DFT results

product adduct in the gas-phase ligand-exchange reaction of Al(CH₃)₂Cl with SiH₂I₂ to give Al(CH₃)ClI and SiH₂ICH₃, 2S+1 = 1
functional: ωB97M-V//ωB97X-D3(BJ)
remark: not checked against measurements
enthalpy relative to the separated reactants at 298 K: -118.9 kJ/mol

OH adsorbed on bare TiC(100), coverage 0.82 per nm², intact
functional: rev-vdW-DF2
remark: at best metastable, as a reacted form is lower in r2SCAN+rVV10
shortest bond from adsorbate O to surface Ti: 1.85 Å

molybdenum phosphide (MoP) (#187), freestanding 1.12 nm thick membrane with (101̄0) surface orientation, made, thickness: 8 atomic layers, termination: asymmetric (P on top), adsorbate: O (ordered, top side only), coverage: 9.7 atoms/nm²
functional: PBEsol on rescaled r2SCAN geometries
remark: not checked against measurements
energy of adsorption per oxygen atom from 1/2 O₂, negative when bound, neglecting zero-point vibrations: -2.06 eV

boron nitride (BN), N primary knock-on atom (PKA), hexagonal BN structure, bonded to 3 B, 192-atom cell at 0 K, at r2SCAN+rVV10's lattice, kicked about 3° off [10-10], 57° from pointing at a bonded neighbour, on a line that passes 0.1 Å from the B atom 2.9 Å ahead, one trajectory after a recoil of 32.6 eV
functional: r2SCAN molecular dynamics
potential energy increase ΔU with respect to the ideal lattice after 27.13 fs: 24.46 eV
potential energy increase ΔU with respect to the ideal lattice after 38.39 fs: 23.43 eV
potential energy increase ΔU with respect to the ideal lattice after 58.36 fs: 20.22 eV
potential energy increase ΔU with respect to the ideal lattice after 88.23 fs: 18.48 eV
potential energy increase ΔU with respect to the ideal lattice after 131.4 fs: 16.93 eV
potential energy increase ΔU with respect to the ideal lattice after 195.87 fs: 14.81 eV